When CdHgZnTe3 (space group P3m1) is calculated with DFT (PBEsol), the unit-cell parameter a is 4.499 Å and the cell length c is 11.03 Å.
We ran rev-vdW-DF2 on Fe substituting for Mo in TaMoTe4 (space group P-6m2) (1 in 4) and found that its unit-cell parameter a is 3.615 Å, its cell length c is 13.69 Å, its average bond length at the dopant site (6 nearest neighbors) is 2.652 Å and its atomic volume change ΔΩ/Ω0 is -1.008 %.
When rocksalt scandium phosphide (space group Fm-3m) is calculated with DFT (PBEsol), the unit-cell parameter a is 5.254 Å. Experiment gives it a = 5.312 Å (NaCl type).
We ran DFT (PBEsol) on InScN2 (space group I41/amd) and found that its unit-cell parameter a is 4.584 Å and its cell length c is 9.079 Å.